Calculated properties

| Crystal | Space group | Case | Method | Theoretical band gap [eV] |
|---|---|---|---|---|
| Ba2SrAl2As4 | C2/m | - | HSE12s | 0.75 |
| BaAgCuSb2 | - | (100) film, about 7 Å thick (on the ordered crystal's own axes), with Li for the outermost Cu | HSE06 | 0.00 |
| TaPtAl | F-43m | (110) surface, 6.4 Å film | rMS-RPBEl | 0.00 |
| monoclinic Ga₄Ni₂Ca₃ | #12 | (010) surface plane, 8.6 Å slab | HSE06 | 0.00 |